Relaxed structures from a DFT study of interstitial O at the (10-11) twin boundary in WC-type TaN

They can include metastable forms and reference structures, such as a clean host or a free molecule. Learned potentials proposed many of the starting structures, and made any amorphous part.

A periodic cell (N128OTa128), relaxed in r2SCAN with the first 32 atoms held:
257
Lattice="5.873 7.6913 0 -5.873 7.6913 0 0 0 31.0727" pbc="T T T"
Ta -2.202 4.762 1.117
Ta 0.734 4.762 1.117
Ta -3.671 8.607 1.117
Ta -0.734 8.608 1.117
Ta 2.202 8.608 1.117
Ta 5.139 8.608 1.117
Ta -2.202 12.453 1.117
Ta 0.734 12.453 1.117
N -0.734 3.055 1.439
N 2.202 3.055 1.439
N -5.139 6.901 1.439
N -2.202 6.9 1.439
N 0.734 6.9 1.439
N 3.671 6.901 1.439
N -0.734 10.746 1.439
N 2.202 10.746 1.439
Ta -0.734 2.701 30.056
Ta -2.202 6.546 30.056
Ta 0.734 6.546 30.056
Ta 3.671 6.547 30.056
Ta -3.671 10.392 30.056
Ta -0.734 10.392 30.056
Ta 2.202 10.392 30.056
Ta 0.734 14.238 30.056
N -2.202 4.237 30.194
N 0.734 4.237 30.194
N -3.671 8.083 30.194
N -0.734 8.083 30.194
N 2.202 8.083 30.194
N 5.139 8.083 30.194
N -2.202 11.928 30.194
N 0.734 11.928 30.194
Ta 0.734 2.594 3.016
Ta -3.671 6.44 3.016
Ta -0.734 6.44 3.016
Ta 2.203 6.44 3.015
Ta -2.203 10.285 3.016
Ta 0.734 10.286 3.016
Ta 3.671 10.285 3.016
Ta -0.734 14.131 3.016
N -2.202 4.797 3.365
N 0.734 4.798 3.365
N -3.671 8.643 3.365
N -0.734 8.643 3.365
N 2.202 8.643 3.365
N 5.139 8.643 3.365
N -2.202 12.489 3.365
N 0.734 12.489 3.365
Ta -0.734 4.283 4.938
Ta 2.203 4.283 4.938
Ta -5.139 8.129 4.938
Ta -2.202 8.129 4.938
Ta 0.734 8.129 4.938
Ta 3.671 8.129 4.938
Ta -0.734 11.975 4.938
Ta 2.203 11.975 4.938
N 0.734 2.643 5.254
N -3.67 6.488 5.254
N -0.734 6.489 5.254
N 2.203 6.488 5.254
N -2.202 10.334 5.254
N 0.734 10.334 5.254
N 3.671 10.334 5.254
N -0.734 14.18 5.254
Ta -0.734 2.125 6.842
Ta -2.202 5.97 6.842
Ta 0.734 5.97 6.842
Ta 3.671 5.97 6.842
Ta -3.67 9.816 6.842
Ta -0.734 9.816 6.842
Ta 2.203 9.816 6.842
Ta 0.734 13.661 6.842
N -0.734 4.328 7.162
N 2.203 4.328 7.162
N -5.138 8.174 7.162
N -2.202 8.174 7.162
N 0.735 8.174 7.162
N 3.671 8.174 7.162
N -0.734 12.019 7.162
N 2.203 12.019 7.162
Ta -2.201 3.81 8.75
Ta 0.735 3.811 8.75
Ta -3.67 7.655 8.748
Ta -0.733 7.656 8.749
Ta 2.203 7.656 8.749
Ta 5.139 7.655 8.748
Ta -2.202 11.501 8.75
Ta 0.735 11.5 8.749
N -0.735 2.169 9.068
N -2.201 6.014 9.068
N 0.735 6.015 9.069
N 3.67 6.014 9.068
N -3.669 9.861 9.068
N -0.733 9.859 9.069
N 2.203 9.859 9.069
N 0.735 13.704 9.067
Ta 0.735 1.651 10.653
Ta -3.669 5.49 10.654
Ta -0.733 5.494 10.657
Ta 2.203 5.494 10.657
Ta -2.201 9.34 10.656
Ta 0.735 9.339 10.658
Ta 3.671 9.339 10.656
Ta -0.734 13.182 10.654
N -2.201 3.854 10.979
N 0.735 3.86 10.977
N -3.671 7.7 10.97
N -0.732 7.703 10.974
N 2.202 7.703 10.974
N 5.141 7.7 10.97
N -2.202 11.546 10.979
N 0.735 11.544 10.978
Ta -0.732 3.353 12.573
Ta 2.202 3.352 12.573
Ta -5.138 7.177 12.552
Ta -2.198 7.186 12.559
Ta 0.735 7.189 12.571
Ta 3.668 7.186 12.559
Ta -0.731 11.032 12.571
Ta 2.2 11.031 12.571
N 0.735 1.707 12.849
N -3.676 5.54 12.89
N -0.734 5.55 12.899
N 2.204 5.55 12.899
N -2.205 9.382 12.905
N 0.735 9.386 12.906
N 3.675 9.382 12.905
N -0.727 13.231 12.89
Ta -0.756 1.135 14.469
Ta -2.226 5.027 14.505
Ta 0.735 5.003 14.519
Ta 3.696 5.027 14.505
Ta -3.647 8.827 14.469
Ta -0.73 8.843 14.517
Ta 2.201 8.843 14.517
Ta 0.735 12.689 14.513
N -5.138 7.273 14.65
N -0.813 3.549 14.657
N 2.283 3.549 14.657
N -2.202 7.319 14.655
N 0.735 7.304 14.655
N 3.672 7.319 14.656
N -0.731 11.158 14.655
N 2.201 11.158 14.655
O 0.735 1.972 15.533
Ta -0.751 2.911 16.667
Ta 2.222 2.911 16.667
Ta -5.138 6.768 16.662
Ta -2.193 6.759 16.67
Ta 0.735 6.765 16.657
Ta 3.664 6.759 16.67
Ta -0.723 10.619 16.656
Ta 2.194 10.619 16.656
N -2.203 4.615 16.994
N 0.735 4.613 16.982
N -0.728 8.475 16.988
N 2.199 8.475 16.988
N -2.2 12.306 16.994
N 0.735 12.326 16.989
N -3.625 8.434 17.071
N 5.096 8.434 17.071
Ta 0.735 1.235 18.582
Ta -3.67 5.09 18.567
Ta -0.732 5.084 18.563
Ta 2.203 5.084 18.563
Ta -2.19 8.934 18.575
Ta 0.735 8.935 18.562
Ta 3.661 8.933 18.575
Ta -0.732 12.781 18.567
N -0.739 2.884 18.911
N -2.195 6.725 18.916
N 0.735 6.728 18.909
N 3.665 6.725 18.916
N -3.664 10.575 18.91
N -0.729 10.58 18.914
N 2.199 10.58 18.914
N 0.735 14.417 18.92
Ta -2.202 3.402 20.489
Ta 0.735 3.401 20.487
Ta -3.668 7.244 20.492
Ta -0.73 7.245 20.488
Ta 2.2 7.245 20.488
Ta 5.139 7.244 20.492
Ta -2.201 11.094 20.489
Ta 0.735 11.093 20.488
N 0.735 1.195 20.809
N -3.67 5.041 20.807
N -0.732 5.04 20.805
N 2.202 5.04 20.805
N -2.199 8.888 20.809
N 0.735 8.887 20.805
N 3.669 8.888 20.809
N -0.734 12.733 20.807
Ta -0.734 1.718 22.394
Ta -2.201 5.563 22.394
Ta 0.735 5.562 22.393
Ta 3.671 5.563 22.394
Ta -3.669 9.409 22.394
Ta -0.733 9.409 22.394
Ta 2.203 9.409 22.394
Ta 0.735 13.254 22.395
N -2.202 3.36 22.714
N 0.735 3.36 22.714
N -3.67 7.205 22.715
N -0.733 7.205 22.714
N 2.202 7.205 22.714
N 5.139 7.205 22.715
N -2.202 11.051 22.714
N 0.735 11.051 22.714
Ta -0.734 3.881 24.301
Ta 2.203 3.881 24.301
Ta -5.138 7.727 24.301
Ta -2.202 7.727 24.301
Ta 0.735 7.726 24.301
Ta 3.671 7.726 24.301
Ta -0.734 11.572 24.301
Ta 2.203 11.572 24.301
N -0.734 1.677 24.62
N -2.202 5.523 24.62
N 0.735 5.523 24.62
N 3.671 5.523 24.62
N -3.67 9.369 24.62
N -0.734 9.368 24.62
N 2.203 9.368 24.62
N 0.735 13.214 24.62
Ta 0.735 2.201 26.207
Ta -3.67 6.046 26.207
Ta -0.734 6.046 26.207
Ta 2.203 6.046 26.207
Ta -2.202 9.892 26.207
Ta 0.735 9.892 26.207
Ta 3.671 9.892 26.207
Ta -0.734 13.738 26.207
N -0.734 3.838 26.527
N 2.203 3.839 26.527
N -5.139 7.684 26.527
N -2.202 7.684 26.527
N 0.734 7.684 26.527
N 3.671 7.684 26.527
N -0.734 11.53 26.527
N 2.203 11.53 26.527
Ta -2.202 4.355 28.116
Ta 0.734 4.355 28.116
Ta -3.67 8.201 28.116
Ta -0.734 8.201 28.116
Ta 2.203 8.201 28.116
Ta 5.139 8.201 28.116
Ta -2.202 12.046 28.116
Ta 0.734 12.046 28.116
N 0.734 2.159 28.451
N -3.67 6.004 28.451
N -0.734 6.004 28.451
N 2.203 6.004 28.451
N -2.202 9.85 28.451
N 0.734 9.85 28.451
N 3.671 9.85 28.451
N -0.734 13.696 28.451

A periodic cell (N128OTa128), relaxed in r2SCAN with the first 32 atoms held:
257
Lattice="5.873 7.6913 0 -5.873 7.6913 0 0 0 31.0727" pbc="T T T"
Ta -2.202 4.762 1.117
Ta 0.734 4.762 1.117
Ta -3.671 8.607 1.117
Ta -0.734 8.608 1.117
Ta 2.202 8.608 1.117
Ta 5.139 8.608 1.117
Ta -2.202 12.453 1.117
Ta 0.734 12.453 1.117
N -0.734 3.055 1.439
N 2.202 3.055 1.439
N -5.139 6.901 1.439
N -2.202 6.9 1.439
N 0.734 6.9 1.439
N 3.671 6.901 1.439
N -0.734 10.746 1.439
N 2.202 10.746 1.439
Ta -0.734 2.701 30.056
Ta -2.202 6.546 30.056
Ta 0.734 6.546 30.056
Ta 3.671 6.547 30.056
Ta -3.671 10.392 30.056
Ta -0.734 10.392 30.056
Ta 2.202 10.392 30.056
Ta 0.734 14.238 30.056
N -2.202 4.237 30.194
N 0.734 4.237 30.194
N -3.671 8.083 30.194
N -0.734 8.083 30.194
N 2.202 8.083 30.194
N 5.139 8.083 30.194
N -2.202 11.928 30.194
N 0.734 11.928 30.194
Ta 0.734 2.595 3.014
Ta -3.671 6.44 3.014
Ta -0.734 6.44 3.014
Ta 2.202 6.44 3.014
Ta -2.203 10.286 3.014
Ta 0.734 10.286 3.015
Ta 3.67 10.286 3.014
Ta -0.734 14.132 3.014
N -2.203 4.798 3.363
N 0.734 4.798 3.363
N -3.671 8.644 3.363
N -0.734 8.644 3.363
N 2.202 8.644 3.363
N 5.139 8.644 3.363
N -2.203 12.49 3.363
N 0.734 12.489 3.363
Ta -0.734 4.285 4.935
Ta 2.202 4.285 4.935
Ta -5.139 8.13 4.935
Ta -2.203 8.13 4.935
Ta 0.734 8.13 4.935
Ta 3.67 8.13 4.935
Ta -0.735 11.976 4.935
Ta 2.202 11.976 4.935
N 0.734 2.644 5.251
N -3.671 6.49 5.251
N -0.734 6.49 5.251
N 2.202 6.49 5.251
N -2.203 10.336 5.251
N 0.734 10.335 5.251
N 3.67 10.335 5.251
N -0.735 14.181 5.251
Ta -0.735 2.127 6.838
Ta -2.202 5.972 6.838
Ta 0.734 5.973 6.838
Ta 3.67 5.972 6.838
Ta -3.671 9.818 6.838
Ta -0.735 9.818 6.838
Ta 2.202 9.818 6.838
Ta 0.734 13.663 6.838
N -0.735 4.33 7.158
N 2.202 4.33 7.158
N -5.139 8.176 7.157
N -2.202 8.176 7.157
N 0.734 8.176 7.158
N 3.67 8.176 7.158
N -0.735 12.021 7.158
N 2.202 12.021 7.158
Ta -2.203 3.813 8.744
Ta 0.734 3.815 8.744
Ta -3.67 7.657 8.743
Ta -0.735 7.659 8.744
Ta 2.202 7.658 8.744
Ta 5.137 7.657 8.743
Ta -2.203 11.503 8.745
Ta 0.733 11.502 8.744
N -0.736 2.172 9.061
N -2.202 6.017 9.062
N 0.734 6.019 9.064
N 3.668 6.016 9.062
N -3.669 9.864 9.062
N -0.735 9.862 9.064
N 2.202 9.862 9.064
N 0.734 13.706 9.06
Ta 0.733 1.655 10.642
Ta -3.671 5.493 10.647
Ta 3.668 9.343 10.649
Ta -0.736 13.182 10.647
Ta -0.734 5.502 10.65
Ta 2.201 5.499 10.652
Ta -2.202 9.343 10.651
Ta 0.733 9.342 10.653
N -2.204 3.859 10.97
N 0.735 3.866 10.968
N -3.67 7.703 10.96
N -0.733 7.708 10.97
N 2.2 7.707 10.969
N 5.136 7.702 10.96
N -2.204 11.548 10.973
N 0.733 11.545 10.972
Ta -5.138 7.169 12.536
Ta -0.734 3.367 12.558
Ta 2.2 3.357 12.566
Ta -2.201 7.193 12.557
Ta 0.735 7.196 12.569
Ta 3.669 7.186 12.556
Ta -0.735 11.029 12.565
Ta 2.2 11.033 12.565
N 0.736 1.715 12.822
N -3.676 5.539 12.881
N -0.736 5.562 12.892
N 2.203 5.555 12.897
N -2.204 9.389 12.899
N 0.736 9.388 12.905
N 3.663 9.396 12.884
N -0.733 13.226 12.882
Ta -0.709 1.166 14.403
Ta -2.229 5.037 14.499
Ta 0.734 5.013 14.51
Ta 3.69 5.024 14.501
Ta -3.688 8.836 14.466
Ta -0.735 8.845 14.517
Ta 2.215 8.847 14.52
Ta 0.728 12.684 14.502
N -0.804 3.577 14.646
N -5.144 7.242 14.632
N 2.255 3.544 14.651
N -2.21 7.324 14.657
N 0.739 7.316 14.656
N 3.701 7.331 14.667
N -0.737 11.154 14.654
N 2.206 11.162 14.654
N 0.687 1.889 15.607
Ta -5.1 6.749 16.643
Ta -0.737 2.911 16.655
Ta 3.651 6.728 16.665
Ta -2.19 6.761 16.671
Ta 0.741 6.758 16.659
Ta -3.675 10.563 16.662
Ta -0.723 10.611 16.657
Ta 2.201 10.612 16.658
N -2.2 4.624 16.993
N 0.729 4.598 16.99
N -0.722 8.468 16.994
N 2.211 8.468 17.001
N -2.203 12.304 16.997
N 0.743 12.323 16.995
N -3.609 8.401 17.133
O 5.066 8.406 17.193
Ta 0.749 1.226 18.617
Ta -3.667 5.085 18.571
Ta -0.732 5.078 18.566
Ta 2.203 5.071 18.565
Ta -2.18 8.924 18.589
Ta 0.737 8.929 18.566
Ta 3.64 8.934 18.613
Ta -0.729 12.777 18.565
N -0.738 2.874 18.913
N -2.188 6.716 18.926
N 0.737 6.718 18.912
N 3.667 6.72 18.918
N -3.664 10.559 18.919
N -0.725 10.578 18.918
N 2.2 10.572 18.923
N 0.734 14.412 18.92
Ta -2.2 3.4 20.497
Ta 0.736 3.396 20.493
Ta -3.665 7.235 20.502
Ta -0.727 7.237 20.495
Ta 2.199 7.236 20.495
Ta 5.14 7.236 20.501
Ta -2.198 11.089 20.493
Ta 0.736 11.089 20.493
N 0.74 1.187 20.818
N -3.669 5.037 20.812
N -0.73 5.034 20.81
N 2.203 5.034 20.808
N -2.196 8.882 20.819
N 0.736 8.881 20.812
N 3.666 8.882 20.819
N -0.732 12.727 20.81
Ta -0.733 1.714 22.401
Ta -2.199 5.558 22.401
Ta 0.736 5.557 22.399
Ta 3.671 5.558 22.399
Ta -3.667 9.405 22.4
Ta -0.732 9.404 22.399
Ta 2.203 9.404 22.4
Ta 0.736 13.249 22.4
N -2.201 3.356 22.72
N 0.736 3.355 22.719
N -3.668 7.2 22.721
N -0.731 7.2 22.72
N 2.203 7.2 22.719
N 5.14 7.201 22.72
N -2.201 11.047 22.719
N 0.736 11.047 22.718
Ta -0.733 3.878 24.306
Ta 2.204 3.878 24.305
Ta -5.137 7.723 24.305
Ta -2.2 7.723 24.306
Ta 0.735 7.723 24.305
Ta 3.671 7.723 24.305
Ta -0.733 11.569 24.305
Ta 2.204 11.569 24.305
N -0.733 1.674 24.624
N -2.201 5.519 24.624
N 0.735 5.519 24.624
N 3.672 5.52 24.623
N -3.669 9.365 24.624
N -0.733 9.365 24.624
N 2.203 9.365 24.624
N 0.735 13.211 24.624
Ta 0.735 2.199 26.21
Ta -3.67 6.044 26.21
Ta -0.733 6.044 26.21
Ta 2.203 6.044 26.21
Ta -2.201 9.89 26.21
Ta 0.735 9.89 26.21
Ta 3.671 9.89 26.21
Ta -0.733 13.736 26.21
N -0.733 3.837 26.529
N 2.203 3.836 26.529
N -5.138 7.682 26.529
N -2.202 7.682 26.529
N 0.735 7.682 26.529
N 3.671 7.682 26.529
N -0.733 11.528 26.529
N 2.203 11.528 26.529
Ta -2.202 4.354 28.118
Ta 0.735 4.354 28.118
Ta -3.67 8.2 28.118
Ta -0.734 8.2 28.118
Ta 2.203 8.2 28.118
Ta 5.139 8.2 28.118
Ta -2.202 12.045 28.118
Ta 0.735 12.045 28.118
N 0.735 2.158 28.452
N -3.67 6.003 28.452
N -0.734 6.003 28.452
N 2.203 6.003 28.452
N -2.202 9.849 28.452
N 0.735 9.849 28.452
N 3.671 9.849 28.452
N -0.734 13.695 28.452

A slab (N128OTa128, net moment 6.1 μB), relaxed in r2SCAN with the first 32 atoms held:
257
Lattice="5.873 7.6913 0 -5.873 7.6913 0 0 0 42.07" pbc="T T F"
Ta -0.737 2.709 19.839
Ta -2.205 6.555 19.839
Ta 0.731 6.555 19.839
Ta 3.668 6.555 19.839
Ta -3.673 10.4 19.839
Ta -0.737 10.4 19.839
Ta 2.2 10.4 19.839
Ta 0.731 14.246 19.839
N -2.205 4.245 19.977
N 0.731 4.245 19.977
N -3.673 8.09 19.977
N -0.737 8.091 19.977
N 2.2 8.091 19.977
N 5.136 8.091 19.977
N -2.205 11.936 19.977
N 0.731 11.936 19.977
Ta -2.205 4.773 21.974
Ta 0.731 4.772 21.974
Ta -3.673 8.618 21.974
Ta -0.737 8.618 21.974
Ta 2.2 8.618 21.974
Ta 5.136 8.618 21.974
Ta -2.205 12.463 21.974
Ta 0.731 12.464 21.974
N -0.737 3.066 22.296
N 2.2 3.066 22.296
N -5.142 6.912 22.296
N -2.205 6.911 22.296
N 0.731 6.911 22.296
N 3.668 6.912 22.296
N -0.737 10.757 22.296
N 2.2 10.757 22.296
O 0.731 2.656 5.11
Ta -0.681 2.942 6.433
Ta 2.144 2.942 6.432
Ta -5.142 6.78 6.513
Ta -2.21 6.78 6.504
Ta 0.731 6.785 6.51
Ta 3.671 6.779 6.504
Ta -0.744 10.628 6.492
Ta 2.206 10.628 6.492
N -2.197 4.603 6.799
N -3.682 8.439 6.823
N 5.145 8.439 6.823
N -0.74 8.455 6.82
N 2.202 8.455 6.82
N -2.214 12.295 6.799
N 0.731 12.302 6.81
N 0.731 4.656 6.86
Ta -3.673 5.088 8.349
Ta -2.21 8.944 8.344
Ta 3.671 8.944 8.344
Ta -0.739 12.779 8.349
Ta 0.731 1.253 8.352
Ta -0.741 5.091 8.356
Ta 2.203 5.091 8.356
Ta 0.731 8.942 8.35
N -2.209 6.742 8.647
N 3.671 6.742 8.647
N -0.742 10.586 8.647
N 2.204 10.586 8.647
N -0.735 2.906 8.654
N 2.197 2.906 8.654
N -5.142 6.74 8.651
N 0.731 6.746 8.656
Ta -2.203 3.41 10.266
Ta 0.731 3.41 10.263
Ta -3.675 7.256 10.266
Ta -0.739 7.258 10.266
Ta 2.201 7.258 10.266
Ta 5.137 7.256 10.266
Ta -2.208 11.101 10.265
Ta 0.731 11.101 10.265
N 0.731 1.206 10.582
N -3.674 5.053 10.579
N -0.738 5.057 10.583
N 2.2 5.057 10.583
N -2.207 8.9 10.579
N 0.731 8.902 10.58
N 3.669 8.9 10.579
N -0.737 12.745 10.579
Ta -0.737 1.729 12.17
Ta -2.205 5.574 12.17
Ta 0.731 5.575 12.17
Ta 3.667 5.574 12.17
Ta -3.674 9.421 12.17
Ta -0.738 9.421 12.17
Ta 2.2 9.421 12.17
Ta 0.731 13.265 12.17
N -2.205 3.372 12.489
N 0.731 3.372 12.489
N -3.674 7.216 12.489
N -0.737 7.217 12.489
N 2.2 7.217 12.489
N 5.136 7.216 12.489
N -2.205 11.063 12.489
N 0.731 11.063 12.488
Ta -0.737 3.893 14.079
Ta 2.199 3.893 14.079
Ta -5.142 7.738 14.079
Ta -2.205 7.739 14.079
Ta 0.731 7.739 14.079
Ta 3.668 7.738 14.079
Ta -0.737 11.584 14.079
Ta 2.2 11.584 14.079
N -0.737 1.689 14.396
N -2.205 5.534 14.396
N 0.731 5.535 14.396
N 3.668 5.534 14.396
N -3.674 9.38 14.396
N -0.737 9.38 14.396
N 2.2 9.38 14.396
N 0.731 13.225 14.396
Ta 0.731 2.211 15.987
Ta -3.673 6.057 15.986
Ta -0.737 6.057 15.986
Ta 2.2 6.057 15.986
Ta -2.205 9.903 15.986
Ta 0.731 9.903 15.986
Ta 3.668 9.903 15.986
Ta -0.737 13.748 15.986
N -0.737 3.849 16.304
N 2.2 3.849 16.305
N -5.142 7.695 16.304
N -2.205 7.695 16.304
N 0.731 7.695 16.304
N 3.668 7.695 16.304
N -0.737 11.54 16.304
N 2.2 11.54 16.304
Ta -2.205 4.364 17.898
Ta 0.731 4.364 17.898
Ta -3.673 8.21 17.898
Ta -0.737 8.21 17.898
Ta 2.2 8.21 17.898
Ta 5.136 8.21 17.898
Ta -2.205 12.056 17.898
Ta 0.731 12.056 17.898
N 0.731 2.168 18.231
N -3.673 6.013 18.231
N -0.737 6.013 18.231
N 2.2 6.013 18.231
N -2.205 9.859 18.231
N 0.731 9.859 18.231
N 3.668 9.859 18.231
N -0.737 13.705 18.231
Ta 0.731 2.603 23.875
Ta -3.673 6.449 23.875
Ta -0.737 6.449 23.875
Ta 2.2 6.449 23.875
Ta -2.205 10.295 23.875
Ta 0.731 10.295 23.875
Ta 3.668 10.295 23.875
Ta -0.737 14.14 23.875
N -2.205 4.807 24.223
N 0.731 4.806 24.223
N 3.668 4.806 24.223
N -3.673 8.652 24.223
N -0.737 8.652 24.223
N 2.2 8.652 24.223
N 5.136 8.652 24.223
N 0.731 12.498 24.223
Ta -0.737 4.291 25.799
Ta 2.2 4.291 25.799
Ta -5.142 8.137 25.799
Ta -2.205 8.137 25.799
Ta 0.732 8.137 25.799
Ta 3.668 8.137 25.799
Ta -0.737 11.982 25.799
Ta 2.2 11.982 25.799
N 0.732 2.65 26.114
N -3.673 6.496 26.114
N -0.737 6.496 26.114
N 2.2 6.496 26.114
N -2.205 10.341 26.114
N 0.732 10.341 26.114
N 3.668 10.341 26.114
N -0.737 14.187 26.115
Ta -0.737 2.131 27.705
Ta -2.205 5.976 27.705
Ta 0.732 5.976 27.705
Ta 3.668 5.976 27.705
Ta -3.673 9.822 27.705
Ta -0.737 9.822 27.705
Ta 2.2 9.822 27.705
Ta 0.732 13.667 27.705
N -0.737 4.333 28.024
N 2.2 4.333 28.024
N -5.141 8.179 28.024
N -2.205 8.179 28.024
N 0.732 8.179 28.024
N 3.668 8.179 28.024
N -0.737 12.025 28.024
N 2.2 12.025 28.024
Ta -2.205 3.814 29.614
Ta 0.732 3.814 29.614
Ta -3.673 7.66 29.614
Ta -0.736 7.66 29.614
Ta 2.2 7.66 29.614
Ta 5.137 7.66 29.615
Ta -2.205 11.505 29.614
Ta 0.732 11.505 29.614
N -0.736 2.172 29.932
N -2.205 6.017 29.931
N 0.732 6.018 29.931
N 3.668 6.018 29.931
N -3.673 9.863 29.931
N -0.736 9.863 29.931
N 2.2 9.863 29.931
N 0.732 13.709 29.931
Ta 0.732 1.65 31.522
Ta -3.673 5.494 31.521
Ta -0.736 5.495 31.521
Ta 2.201 5.494 31.521
Ta -2.205 9.34 31.522
Ta 0.732 9.341 31.522
Ta 3.668 9.341 31.523
Ta -0.736 13.186 31.521
N -2.205 3.859 31.838
N 0.733 3.859 31.837
N -3.674 7.705 31.836
N -0.736 7.706 31.835
N 2.201 7.706 31.837
N 5.137 7.706 31.836
N -2.205 11.55 31.838
N 0.733 11.55 31.838
Ta -0.736 3.343 33.44
Ta 2.201 3.343 33.443
Ta -5.141 7.189 33.438
Ta -2.206 7.187 33.437
Ta 0.735 7.188 33.437
Ta 3.668 7.189 33.438
Ta -0.736 11.032 33.44
Ta 2.2 11.035 33.443
N -3.674 5.542 33.749
N -0.736 5.541 33.746
N 2.202 5.542 33.749
N -0.736 13.233 33.746
N 0.734 1.696 33.755
N -2.204 9.385 33.754
N 0.733 9.386 33.755
N 3.668 9.388 33.755
Ta -0.736 1.095 35.317
Ta -2.199 4.951 35.316
Ta 0.73 4.951 35.317
Ta 3.677 4.954 35.319
Ta -3.67 8.793 35.326
Ta -0.736 8.777 35.317
Ta 2.199 8.794 35.326
Ta 0.723 12.645 35.319
N -0.735 3.517 35.572
N 2.203 3.518 35.58
N -5.14 7.349 35.571
N -2.209 7.34 35.567
N 0.738 7.341 35.568
N 3.668 7.35 35.571
N -0.736 11.203 35.566
N 2.2 11.213 35.581
